Simulation summary

[PBE+D3(BJ)] TiPI (P3m1): a-axis length = 3.642 angstrom, unit cell dimension c = 5.973 angstrom, mass density = 4.979 g cm⁻³, mean nearest-neighbour distance = 2.557 angstrom, average spacing between neighboring layers = 5.973 angstrom
[PBEsol] Zr-Cu-Zn compound Zr3Cu2Zn (Fd-3m), neutral antisite zinc on the zirconium sublattice (ZnZr), 24 atoms/cell: mean outward displacement of first-shell atoms from the defect site = -0.039 angstrom, max. displacement of host atoms = 0.083 angstrom